- isolated Ni⁰–Bi⁰ atom pair, for the lowest-energy unrestricted determinant found: scalar-relativistic ωB97M-V (remark: unlike r2SCAN's) difference between the numbers of majority- and minority-spin electrons at 0.35 Å 5, difference between the numbers of majority- and minority-spin electrons at 2 Å 3
- Si–H bond cleavage in SiH3-H by F⁻ in aqueous solution, associative pathway, 3 additional explicit waters, etchant concentration 1 mol/L: PBE0-D3(BJ)/SMD//B3LYP-D4 (remark: this method missed its lab check) relative Gibbs energy of the pre-reactive complex (25 °C, separated reactants as zero) 27.3 kJ/mol, Gibbs free energy of the first transition state (Si-F bond formation) relative to the separated reactants at 25 °C 64.3 kJ/mol, ΔG(INT) vs. separated reactants (adduct, 25 °C) 55.8 kJ/mol, Gibbs energy change from the separated reactants to transition state 2 (Si–H bond scission accompanied by hydrogen transfer) at 25 °C 100.2 kJ/mol, G_rel of the product complex (25 °C, reference: infinitely separated reactants) -10.5 kJ/mol
- periclase (MgO), platinum at an interstitial site: HSE (remark: a lower state may be missing; spin-orbit coupling matters here, and is left out; less sure for a partly filled d or f shell; a charge may not be stable; the host's gap may be too narrow; this method missed its lab check) (2+/1+) charge transition level above the VBM 2.54 eV, (2+/1+) charge transition level below the CBM 3.99 eV, (1+/0) charge transition level above the VBM 2.71 eV, (1+/0) charge transition level below the CBM 3.83 eV
- gaseous SiCl3(acac), name: (acetylacetonato)trichlorosilane: ωB97M-V without VV10//ωB97X-D3(BJ) μ_tot 8.06 D
- freestanding (001)-oriented tetragonal ZrO2 (P42/nmc) thin film with a thickness of 6 cation layers, orientation referred to a 3.6 Å × 3.6 Å × 5.2 Å cell, in-plane strain εxx = εyy = -1.5%, uncovered faces: HSE06 on r2SCAN+rVV10 geometries (remark: not checked against measurements; the k-mesh can miss a band edge) average bulk-based EA of the two surfaces 3.05 eV
- bare Co(0001), C atom (in C3H7ClSi; bonded to 2 H and 2 C) of reacted Si(nPr)Cl3 (split into C3H7ClSi (on Co) and 2 × Cl (on Co)), coverage 1.19 per nm²: r2SCAN on r2SCAN+rVV10 geometries (remark: other products may be lower) C Bader charge (ground state) 0.08 e
- β-Si3N4(0001) with 6.0 NH2 and 6.0 NH per nm², intact adsorbed SiF4, coverage 0.67 per nm²: r2SCAN on r2SCAN+rVV10 geometries ΔE_vac relative to the adsorbate-free surface 1.16 eV
- two H sitting in one O vacancy of amorphous In-Ga-Zn oxide having In:Ga:Zn = 5:1:6: r²SCAN (remark: a learned potential made the glass; not checked against measurements) standard deviation among sites of the energy per H to fill the vacancy from gaseous H2, empty vacancy at q = 0, filled vacancy at q = 0, Fermi level at the conduction band edge 0.18 eV, standard deviation among sites of the energy per H to fill the vacancy from gaseous H2, empty vacancy at q = +2, filled vacancy at q = 0, Fermi level at the conduction band edge 0.14 eV